α-B, -3% biaxial strain in the (0001) plane, other dimensions held
functional: PET-OMat-S (machine-learned potential)
E_strain: 23.62 meV per atom
mean in-plane stress (negative in compression): -18.67 GPa